r2SCAN molecular dynamics predicts that the recoil ejection of Ru from the surface of Ru(0001), with a full layer of H in fcc hollows (θ = 0° kick along the outward normal to Ru, 8.639 eV, anchored by 9 Ru-Ru and 3 Ru-H bonds, 1.04 Å below the highest atom, 1.01 nm² cell, 0 K, single trajectory) has a m(Ru) within the atomic spheres at t = 13.99 fs of 0.00 μB, a m(Ru) within the atomic spheres at t = 27.19 fs of 1.78 μB, a m(Ru) within the atomic spheres at t = 42.59 fs of 2.34 μB, a m(Ru) within the atomic spheres at t = 57.99 fs of 2.09 μB, a m(Ru) within the atomic spheres at t = 77.79 fs of 2.50 μB and a m(Ru) within the atomic spheres at t = 104.19 fs of 2.84 μB.